Calculated properties

* MgSO4·H2O (C2/c), Li(Mg) center: HSE06 (remark: further charges may be stable) ε(0/-) − Ev 0.78 eV, Ec − ε(0/-) 6.89 eV
* witherite (barium carbonate), Ba(i) center: HSE06 (remark: further charges may be stable) ε(2+/0) − Ev 4.94 eV, Ec − ε(2+/0) 1.33 eV
* strontium yttrium oxide (Fd-3m), yttrium-site vanadium: HSE06 ε(2+/+) − Ev 1.57 eV, Ec − ε(2+/+) 3.70 eV, ε(+/0) − Ev 2.60 eV, Ec − ε(+/0) 2.68 eV, ε(0/-) − Ev 4.04 eV, Ec − ε(0/-) 1.24 eV
* orthorhombic yttrium fluoride (Pnma), S(F) center, 4c site at fractional coordinates (0.48, 0.25, 0.91), growth optimized for forming this defect: r2SCAN with HSE06 band edges (remark: further charges may be stable) defect formation energy at mid-gap 2.79 eV